* HfSnO4 (P-3m1), Cl substituting for O (next to 3 Sn), 1 in 16: PBEsol (remark: doubtful: it includes the strain energy of another functional's geometry) energy of substitution 2.02 eV
* gray Se, neutral H at an interstitial site (Hᵢ), 27-atom cell: PBE+D3 (remark: doubtful) net spin magnetic moment per cell 0.333 μB, maximum local spin moment 0.140 μB
* Si2CGe (P3m1), (11-20) surface, 3.4 Å film: PBEsol average nearest-neighbor distance 1.927 Å, slab thickness between the outermost nuclei 2.881 Å, minimum atomic pair distance r_min 1.771 Å
* Ru₅Ni (Pmn2₁): PET-OMat-S (machine-learned potential) cell volume per atom 13.4 Å3/atom
* antifluorite K₂Se (Fm3̄m), neutral Se interstitial (Seᵢ), 24-atom cell, Se-rich: PBEsol (remark: doubtful: it includes the strain energy of another functional's geometry) defect formation enthalpy ΔH_f 0.69 eV
* GeCS4 (I-4): r²SCAN unit cell dimension a 5.388 Å, unit-cell parameter c 8.171 Å
* MgZn3S2Se2 (P3m1), (11-20) surface, 4.0 Å film: PBEsol+D3 IP 6.13 eV
* ordered Al₀.₇₅Ga₀.₂₅P (P4̄3m): MS2 cell volume per atom 20.6 Å3/atom
* Cd₂Mn₃Te₅ (Cm), Cr incorporated on the Mn sublattice (Cr_Mn) (site 3 of 3), 1 in 9: WC (remark: not the ground state) net spin magnetic moment per cell 44 μB, maximum local spin moment 4.725 μB
* PtCuAl₄ (I422): r²SCAN D(E) averaged from about 0.4 eV below to about 0.4 eV above E_F 0.344 states/eV per atom
* antifluorite Li₂S, (1 1 0) slab, 4.0 Å film: HSE06 E_vac − E_CBM 1.60 eV
* perovskite KZnF₃: PBEsol unit cell dimension a 4.052 Å, D_calc 4.029 g cm⁻³, average nearest-neighbor distance 2.194 Å, average distance between Zn and its 6 nearest neighbours 2.026 Å; vs measured: a = 4.05 Å, density 4.02 g/cm³ (perovskite)